First-principles data

r2SCAN meta-GGA gives Pd2CdPb [Fm-3m] a mean atomic volume of 18 Å^3/atom.
VASP (PBEsol with hybrid band edges) gives a crystal of SnSe with sodium doping of 10^18.5 per cm³, thermally annealed at 250 °C following 300 °C growth at anion share 1 under hydrogen at 10^−2 bar (remark: an upper limit) a log10 of the compensating charge density in cm⁻³ of 12.
Our DFT code (PBEsol) predicts that SiO2: α-quartz with 1 N, 2 Na and 2 H added, and 1 O removed, in charge state +1, structure e2c9d9 has an E − E_initial of -2.58 eV.
r²SCAN+rVV10 predicts that IrB2 [C2/m] has a mean atomic volume of 9 Å^3/atom.
DFT (PBEsol) gives Rh3Te [I4/mmm] a formation energy per atom of -0.1 eV/atom.
DFT (PBE) gives Rh4Nb [R-3m, No. 166] a crystal density of 11.31 g/cm^3, an energy relative to competing phases of 354 meV per atom, an energy of cohesion of 6.05 eV/atom and a DOS at the Fermi level of 1.43 per eV per atom.
DFT (PBE) predicts that Ni3TiS5 [P-3m1] has a crystal density of 4.06 g/cm^3, an energy of cohesion of 4.52 eV/atom and a DOS at the Fermi level of 0.84 per eV per atom.
r2SCAN meta-GGA gives Li2PtSb [F-43m] a magnetization M of 0.0 Bohr magnetons per atom.